Crystal & System & Theory & Remark & Log10 of the rate constant of the reaction from the adsorbed state in s⁻¹ (250 °C) \\
\hline
amorphous Si$_3$N$_4$ surface with 4.3 NH$_2$ nm⁻² and 4.3 NH nm⁻² & reaction [C4H7O2]* + HfCl4 → Cl* + [C4H7O2]HfCl3 at a full inhibitor layer of butanoic acid (bound by nPrCOOH + NH2* → C4H7O2* + NH3; 4.3 per nm²), in-plane cell area 1.16 nm², pressure of the gas 10 Pa & transition-state theory on HSE06-D3(BJ)//r2SCAN+rVV10 & not checked against measurements; a higher saddle may lie on the way; an unconfirmed saddle; its edge-sharing tetrahedra may be unusually reactive; one patch of a glass that a learned potential made; the slab has a lower form; with estimated vibrations & -17.5 \\
native cobalt oxide, modelled as wurtzite CoO(0001) with 5.7 bridging OH/nm² & reaction [C2H3O2]* + HfCl4 → Cl* + [C2H3O2]HfCl3* at a full inhibitor layer of acetic acid (bound by AcOH + OH* → C2H3O2* + H2O; 5.7 per nm²), less one molecule per cell,, in-plane cell area 1.40 nm², pressure of the gas 10 Pa & transition-state theory on HSE06-D3(BJ)//r2SCAN+rVV10 & not checked against measurements; from a constrained structure, not a true saddle; the constraint may raise the top; with estimated vibrations & -3.2 \\